Calculations on vacancy-mediated Co diffusion in tetragonal Al3 Nb1 [I4/mmm, tetragonal] (Al sublattice, paired with V_Al, rich limits at the elemental references or the onset of spontaneous vacancy formation, other compounds not considered) with optB86b-vdW on r²SCAN geometries (remark: the same calculation in r2SCAN missed its lab check; diffusion in real samples may be far faster) yield an activation energy for diffusion including vacancy formation in the niobium-rich limit of 2.97 eV and an activation energy for diffusion including vacancy formation in the aluminum-rich limit of 3.53 eV.